AgZn2GaSe4 (silver zinc gallium selenide) (#6), In_Ga, 1 in 4 / PBEsol / substitution energy E_sub 0.07 eV
B20 NiSi (#198), Co_Si, 1 in 16 / PET-OMat-S (machine-learned potential) / substitution energy E_sub -1.19 eV
inverse Heusler Fe2CoSi (F-43m), Rh substituting for Co, 1 in 8 / LDA (remark: doubtful: it includes the strain energy of another functional's geometry) / substitution energy E_sub 0.18 eV
Bi2Te (bismuth telluride) (#164), Sn_Bi (site 2 of 3), 1 in 24 / SOGGA (remark: doubtful: it includes the strain energy of another functional's geometry) / substitution energy E_sub -0.44 eV
chalcopyrite AlCuS2, Fe_Al, 1 in 8 / HSE06 (remark: doubtful: it includes the strain energy of another functional's geometry) / substitution energy E_sub 1.80 eV
CuCd2GaTe4 (copper cadmium gallium telluride) (#121), Al_Cd, 1 in 8 / PBEsol / substitution energy E_sub 0.57 eV
V-Ir compound VIr3 (#221), Ti_V, 1 in 8 / r2SCAN+SOC / substitution energy E_sub -1.16 eV
C11b AlCr2 (#139), Nb_Al, 1 in 9 / HSE06 / substitution energy E_sub 0.51 eV
Zr-Ir-Pt compound ZrIrPt2 (#123), Nb_Zr, 1 in 8 / SevenNet-0 (machine-learned potential) / substitution energy E_sub 1.00 eV
NbSe2Br2 (C2/m), Te substituting for Se (site 1 of 2), 1 in 20 / HSE06+D3(BJ) (remark: doubtful: it includes the strain energy of another functional's geometry) / substitution energy E_sub 0.56 eV
Au-Ag-In compound AuAgIn4 (#123), Cd_Ag, 1 in 4 / HSE06 (remark: doubtful) / substitution energy E_sub 0.23 eV
BaCaCdSb2 (Cmc21), Ag substituting for Cd, 1 in 6 / r2SCAN / substitution energy E_sub 0.73 eV